## orthorhombic AlOCl (aluminum oxychloride) in No. 29, nanosheet, 1-layer slab
r2SCAN+D3(BJ) results
ionization energy: 8.48 eV

## tetragonal Ti4O5 in No. 87, substitutional vanadium on the Ti site, substituted fraction x = 1/16
r2SCAN results
remark: doubtful
cell spin magnetic moment: 2.866 Bohr magnetons

## trigonal TaSn4S6Se4 in No. 156, substitutional In on the Sn site (In_Sn) (site 2 of 4), substituted fraction x = 1/12
HSE06+D3(BJ) results
near-Fermi-level density of states (DOS, window half-width ≈ 0.4 eV): 0.312 states/eV per atom

## rhombohedral Ti2IrCo in No. 166
r2SCAN results
near-Fermi-level density of states (DOS, window half-width ≈ 0.4 eV): 0.518 states/eV per atom
maximum atom-resolved spin moment: 1.638 Bohr magnetons

## trigonal YZr3Al8 in No. 156, neutral vacancy on the Al sublattice (V_Al) (site 2 of 4), supercell size: 36 atoms
HSE06 results
near-Fermi-level density of states (DOS, window half-width ≈ 0.4 eV): 0.447 states/eV per atom

## tetragonal TaRu3Ge2(101) surface in No. 123, 11.4 Å thick film
HSE12 results
computed bandgap energy: 0.00 eV

## orthorhombic Ge3C2(110) surface in No. 44, 4.9 Å thick film
PBEsol results
near-Fermi-level density of states (DOS, window half-width ≈ 0.2 eV): 0.309 states/eV per atom

## trigonal La3Bi2Te in No. 164
MACE-MPA-0 (machine-learned potential) results
C44: 39.63 GPa
isotropic Poisson ratio (VRH): 0.270
polycrystalline longitudinal sound velocity: 3.347 km/s
S-wave velocity of the polycrystalline material: 1.878 km/s
Debye temperature ΘD from the average sound velocity: 188.1 K

## YMnGe, (001) thin film, ~14 Å thick, indexed on the ordered crystal's axes, outermost Y replaced by Ga
HSE06 results
remark: doubtful
work function Φ: 4.74 eV

## monoclinic Ga2AlAs2Sb in No. 6, neutral Sb-on-As antisite defect (Sb_As) (site 3 of 4), supercell size: 24 atoms, reference: pure elements
AM05 results
remark: doubtful: it includes the strain energy of another functional's geometry
formation energy E_f: 0.60 eV

## tetragonal Sr2PtNSb in No. 123, substitutional In on the Sb site (In_Sb), substituted fraction x = 1/6
HSE06 results
substitutional energy: 1.48 eV

## PdAuCuSn2, (11-20) thin film, film thickness ~9 Å, plane indexed on the ordered lattice
r2SCAN results
near-Fermi-level density of states (DOS, window half-width ≈ 0.2 eV): 0.364 states/eV per atom

## tetragonal Y2IrRh3Ge4 in No. 115, neutral native Ir interstitial (Ir_i), supercell size: 30 atoms, reference: pure elements
HSE06 results
remark: doubtful: it includes the strain energy of another functional's geometry
formation energy E_f: 2.04 eV

## tetragonal Mg3Hg2Se5 in No. 119
BLYP+D3(BJ) results
mh* (harmonic average over directions): 0.360 m₀

## monoclinic Mg3ZnO4 in No. 15, neutral Zn-on-Mg antisite defect (Zn_Mg) (site 2 of 2), supercell size: 32 atoms, reference: pure elements
PBEsol results
formation energy E_f: 2.80 eV

## hexagonal InGaO3, substitutional Pd on the In site (Pd_In), substituted fraction x = 1/8
HSE06 results
remark: doubtful
computed largest energy gap near the Fermi level: 1.986 eV
measured: undoped InGaO3 (β-Ga2O3 type, C2/m): band gap = 3.3 eV (approximate)

## MgMn2F6 in R-3, (0001) surface, 10.1 Å film
PBEsol results
surface energy σ: 0.13 J/m²

## monoclinic CrGaSe3 in No. 11
r2SCAN results
mh* (harmonic average over directions): 0.613 m₀
maximum atom-resolved spin moment: 3.047 Bohr magnetons

## orthorhombic W3Mo3Al2 in No. 25, substitutional Mn on the W site (Mn_W) (site 1 of 2), substituted fraction x = 1/12
HSE03 results
near-Fermi-level density of states (DOS, window half-width ≈ 0.4 eV): 0.402 states/eV per atom

## rhombohedral Ga2SeS in No. 160
rev-vdW-DF2 results
mh* (harmonic average over directions): 0.298 m₀

## Na6H2Cl3F in Cm
PBEsol results
average high-frequency dielectric constant: 2.656
directionally averaged long-wavelength refractive index: 1.630

## Au4InSnSb2 in Fmmm
HSE06 results
volume per atom: 23.1 Å³/atom

## hexagonal CdO (cadmium oxide) in No. 186, neutral native Cd interstitial (Cd_i), supercell size: 32 atoms
HSE06 results
computed largest energy gap near the Fermi level: 0.461 eV
computed energy separation between the highest filled and lowest empty states: 0.000 eV
measured: undoped CdO (phase not stated): band gap = 0.84 eV (low-temperature data where available)

## HfTi3Ni4Si4 in P-43m
PBEsol results
remark: doubtful
static dielectric constant κ: 27.1

## tetragonal In2S3 (indium sulfide) in No. 109, substitutional Se on the S site (Se_S) (2-fold site), substituted fraction x = 1/18
r2SCAN results
cell parameter a: 7.307 Å
c-axis length: 11.55 Å
average bond length at the dopant site (2 nearest neighbors): 2.525 Å
relative change in volume per atom: 0.226 %

## MgScRh4 in F-43m
PBEsol results
near-Fermi-level density of states (DOS, window half-width ≈ 0.4 eV): 0.872 states/eV per atom

## NaBeP in P-6m2, (11-20) surface, 14.6 Å film
SCAN results
remark: doubtful: it includes the strain energy of another functional's geometry
surface energy σ: 1.00 J/m²

## tetragonal PtCu2 in No. 141
vdW-DF3-opt2 results
near-Fermi-level density of states (DOS, window half-width ≈ 0.4 eV): 0.533 states/eV per atom

## monoclinic Sb3AsTe3 in No. 12, neutral Li interstitial (Li_i), supercell size: 42 atoms, reference: pure elements
BEEF-vdW results
remark: doubtful: it includes the strain energy of another functional's geometry
formation energy E_f: -0.43 eV

## triclinic Sr4Ta2PN5 in No. 1, near configuration
HSE12s results
computed largest energy gap near the Fermi level: 2.616 eV
computed energy separation between the highest filled and lowest empty states: 2.616 eV

## WPd4 in I4/m
r2SCAN results
reflectivity R(λ = 589 nm): 64.94 %
extinction coefficient at 589 nm: 4.578
n at 193 nm: 0.893
extinction coefficient at 193 nm: 2.071

## monoclinic Ti8C4O3 in No. 12, neutral vacancy on the Ti sublattice (V_Ti) (next to 2 C and 3 O), supercell size: 30 atoms, reference: pure elements
r2SCAN results
formation energy E_f: 2.73 eV